Computed values

r2SCAN ΔSCF gives a Zn atom (neighbours O at 1.98, 2.12, 2.14 and 2.20 Å; H at 1.64 Å; nearest metal Zn at 2.69 Å; 1.64 Å from the defect) at an O vacancy holding one H (charge -1; as H on metal; the missing O was bonded to 1 In, 1 Ga and 2 Zn; nearest metals Zn at 1.9 Å, Zn at 2.1 Å, In at 2.7 Å, Ga at 2.7 Å and Zn at 3.1 Å) in InGaZnO4 in the amorphous phase (remark: not checked against measurements; a learned potential made the glass; metals trap two of the electrons, and in HSE06 such forms are almost never as stable as charge +1; without the cell's charged background, about 0.2 eV higher per unit of positive charge) a Zn 2p BE shift vs. mean Zn BE of the defect-free film of 0.02 eV.